Simulation summary

La6CoRu2Au (space group R3) was studied in DFT (r2SCAN), where its main component V_zz of the EFG tensor at Au equals -21.8 ×10²¹ V/m² and its Au quadrupolar asymmetry parameter η_Q equals 0.00.
MgAgAu (space group Imm2) was studied in DFT (r2SCAN), where its main component V_zz of the EFG tensor at Au equals -9.21 ×10²¹ V/m², its Au quadrupolar asymmetry parameter η_Q equals 0.34, its abs(C_Q) for Au equals 122 MHz and its highest pure quadrupole resonance frequency of gold equals 62.1 MHz.
Within DFT (r2SCAN), TbPt2Si (space group Pnma) is found to have a main component V_zz of the EFG tensor at Pt of -17.6 ×10²¹ V/m², a Pt quadrupolar asymmetry parameter η_Q of 0.44 and a Si quadrupolar asymmetry parameter η_Q of 0.36.
Within DFT (r2SCAN), CaPt2Al (space group P6_3/mmc) is found to have a main component V_zz of the EFG tensor at Pt of 6.80 ×10²¹ V/m² and a Pt quadrupolar asymmetry parameter η_Q of 0.00.
HfRhIrSn (space group I-4m2) was studied in DFT (r2SCAN), where its main component V_zz of the EFG tensor at Ir equals -9.38 ×10²¹ V/m², its Ir quadrupolar asymmetry parameter η_Q equals 0.00, its abs(C_Q) for Ir equals 185 MHz and its highest pure quadrupole resonance frequency of iridium equals 92.5 MHz.
MgHfIrPt (space group I-4m2) was studied in DFT (r2SCAN), where its main component V_zz of the EFG tensor at Pt equals 7.30 ×10²¹ V/m² and its Pt quadrupolar asymmetry parameter η_Q equals 0.00.
Within DFT (r2SCAN), Ca8MgZn2 (space group C2/m) is found to have a main component V_zz of the EFG tensor at Mg of 0.70 ×10²¹ V/m², a Mg quadrupolar asymmetry parameter η_Q of 0.42, an abs(C_Q) for Mg of 3.35 MHz, a highest pure quadrupole resonance frequency of magnesium of 0.972 MHz, a main component V_zz of the EFG tensor at Zn of 3.27 ×10²¹ V/m² and a Zn quadrupolar asymmetry parameter η_Q of 0.11.
Within DFT (r2SCAN), Y2PtCu3Al4 (space group P-4m2) is found to have a main component V_zz of the EFG tensor at Pt of -13.3 ×10²¹ V/m² and a Pt quadrupolar asymmetry parameter η_Q of 0.00.
Pd2Au2Zn5 (space group P-1) was studied in DFT (r2SCAN), where its main component V_zz of the EFG tensor at Pd equals -1.36 ×10²¹ V/m², its main component V_zz of the EFG tensor at Au equals -6.43 ×10²¹ V/m² and its Au quadrupolar asymmetry parameter η_Q equals 0.42.
Ca3IrC4 (space group C2/m) was studied in DFT (r2SCAN), where its main component V_zz of the EFG tensor at Ir equals -63.7 ×10²¹ V/m², its Ir quadrupolar asymmetry parameter η_Q equals 0.14, its abs(C_Q) for Ir equals 1257 MHz and its highest pure quadrupole resonance frequency of iridium equals 631 MHz.
BaPt2Al5 (space group Immm) was studied in DFT (r2SCAN), where its main component V_zz of the EFG tensor at Pt equals 3.02 ×10²¹ V/m² and its Pt quadrupolar asymmetry parameter η_Q equals 0.15.
PuRhHg (space group Cmcm) was studied in DFT (r2SCAN), where its main component V_zz of the EFG tensor at Hg equals -26.1 ×10²¹ V/m², its Hg quadrupolar asymmetry parameter η_Q equals 0.13, its abs(C_Q) for Hg equals 244 MHz and its highest pure quadrupole resonance frequency of mercury equals 122 MHz.
Ba6IrPtAg2 (space group R3) was studied in DFT (r2SCAN), where its main component V_zz of the EFG tensor at Ir equals -1.52 ×10²¹ V/m², its Ir quadrupolar asymmetry parameter η_Q equals 0.00, its abs(C_Q) for Ir equals 30.1 MHz, its highest pure quadrupole resonance frequency of iridium equals 15.0 MHz, its main component V_zz of the EFG tensor at Pt equals -1.76 ×10²¹ V/m² and its Pt quadrupolar asymmetry parameter η_Q equals 0.00.
RbAu2In2 (space group C2/m) was studied in DFT (r2SCAN), where its main component V_zz of the EFG tensor at Au equals 27.1 ×10²¹ V/m² and its Au quadrupolar asymmetry parameter η_Q equals 0.05.
TaPt6In (space group P4/mmm) was studied in DFT (r2SCAN), where its main component V_zz of the EFG tensor at Ta equals -1.90 ×10²¹ V/m², its abs(C_Q) for Ta equals 146 MHz and its highest pure quadrupole resonance frequency of tantalum equals 31.2 MHz.
Within DFT (r2SCAN), BaMg3Au2 (space group P6/mmm) is found to have a main component V_zz of the EFG tensor at Au of 18.1 ×10²¹ V/m², an Au quadrupolar asymmetry parameter η_Q of 0.03, an abs(C_Q) for Au of 240 MHz and a highest pure quadrupole resonance frequency of gold of 120 MHz.
Within r2SCAN+rVV10, C12H6HgI2N2O2 (space group Cc) is found to have a main component V_zz of the EFG tensor at Hg of 31.3 ×10²¹ V/m², a Hg quadrupolar asymmetry parameter η_Q of 0.46, an abs(C_Q) for Hg of 293 MHz and a highest pure quadrupole resonance frequency of mercury of 152 MHz.
Within DFT (r2SCAN), CeIrGeH (space group P-6m2) is found to have a main component V_zz of the EFG tensor at Ir of 27.9 ×10²¹ V/m², an Ir quadrupolar asymmetry parameter η_Q of 0.00, an abs(C_Q) for Ir of 550 MHz and a highest pure quadrupole resonance frequency of iridium of 275 MHz.
YIrSbO (space group P4/nmm) was studied in DFT (r2SCAN), where its main component V_zz of the EFG tensor at Ir equals 12.2 ×10²¹ V/m², its Ir quadrupolar asymmetry parameter η_Q equals 0.00, its abs(C_Q) for Ir equals 242 MHz and its highest pure quadrupole resonance frequency of iridium equals 121 MHz.
Within DFT (r2SCAN), CaIrZnGa (space group Cmc2_1) is found to have a main component V_zz of the EFG tensor at Ir of -4.94 ×10²¹ V/m² and an Ir quadrupolar asymmetry parameter η_Q of 0.06.
pyrochlore Hg2Ta2O7 was studied in DFT (r2SCAN), where its main component V_zz of the EFG tensor at Hg equals -24.9 ×10²¹ V/m², its Hg quadrupolar asymmetry parameter η_Q equals 0.00, its abs(C_Q) for Hg equals 233 MHz, its highest pure quadrupole resonance frequency of mercury equals 116 MHz and its main component V_zz of the EFG tensor at Ta equals 1.76 ×10²¹ V/m².
Within DFT (r2SCAN), MgIrSi2 (space group Cmcm) is found to have a main component V_zz of the EFG tensor at Ir of -11.6 ×10²¹ V/m² and an Ir quadrupolar asymmetry parameter η_Q of 0.08.
HgNpGeI6 (space group P312) was studied in r2SCAN+rVV10, where its main component V_zz of the EFG tensor at Hg equals -2.36 ×10²¹ V/m², its Hg quadrupolar asymmetry parameter η_Q equals 0.01, its abs(C_Q) for Hg equals 22.0 MHz and its highest pure quadrupole resonance frequency of mercury equals 11.0 MHz.
Nd4Bi3 (space group I-43d) was studied in r2SCAN+rVV10, where its main component V_zz of the EFG tensor at Bi equals 17.0 ×10²¹ V/m², its Bi quadrupolar asymmetry parameter η_Q equals 0.00, its abs(C_Q) for Bi equals 174 MHz and its highest pure quadrupole resonance frequency of bismuth equals 29.0 MHz.
Within DFT (r2SCAN), La3Ir2Cu3 (space group Cmcm) is found to have a main component V_zz of the EFG tensor at Ir of 25.1 ×10²¹ V/m², an Ir quadrupolar asymmetry parameter η_Q of 0.82, an abs(C_Q) for Ir of 494 MHz and a highest pure quadrupole resonance frequency of iridium of 273 MHz.
Ca3AuZn3 (space group C2/m) was studied in DFT (r2SCAN), where its main component V_zz of the EFG tensor at Au equals -11.4 ×10²¹ V/m², its Au quadrupolar asymmetry parameter η_Q equals 0.83, its abs(C_Q) for Au equals 151 MHz and its highest pure quadrupole resonance frequency of gold equals 83.7 MHz.
RbPuAu2Sb2 (space group P-3m1) was studied in r2SCAN+rVV10, where its main component V_zz of the EFG tensor at Au equals 37.2 ×10²¹ V/m² and its Au quadrupolar asymmetry parameter η_Q equals 0.02.
La2RhAuZn (space group P21/m) was studied in DFT (r2SCAN), where its main component V_zz of the EFG tensor at Au equals -17.2 ×10²¹ V/m², its Au quadrupolar asymmetry parameter η_Q equals 0.96, its abs(C_Q) for Au equals 227 MHz and its highest pure quadrupole resonance frequency of gold equals 130 MHz.
Ba2HgNpS6 (space group P2_1/c) was studied in r2SCAN+rVV10, where its main component V_zz of the EFG tensor at Hg equals -38.0 ×10²¹ V/m² and its Hg quadrupolar asymmetry parameter η_Q equals 0.14.
Au2GaBr6 (space group C2/c) was studied in r2SCAN+rVV10, where its main component V_zz of the EFG tensor at Au equals -18.9 ×10²¹ V/m², its Au quadrupolar asymmetry parameter η_Q equals 0.25, its abs(C_Q) for Au equals 250 MHz and its highest pure quadrupole resonance frequency of gold equals 127 MHz.
Within DFT (r2SCAN), iridium monoboride (space group P6_3/mmc) is found to have a main component V_zz of the EFG tensor at Ir of -17.0 ×10²¹ V/m², an Ir quadrupolar asymmetry parameter η_Q of 0.00, an abs(C_Q) for Ir of 336 MHz and a highest pure quadrupole resonance frequency of iridium of 168 MHz.
Within DFT (r2SCAN), Ba4PtAu2 (space group C2/m) is found to have a main component V_zz of the EFG tensor at Pt of -5.07 ×10²¹ V/m², a Pt quadrupolar asymmetry parameter η_Q of 0.61, a main component V_zz of the EFG tensor at Au of -0.96 ×10²¹ V/m², an Au quadrupolar asymmetry parameter η_Q of 0.05, an abs(C_Q) for Au of 12.7 MHz and a highest pure quadrupole resonance frequency of gold of 6.34 MHz.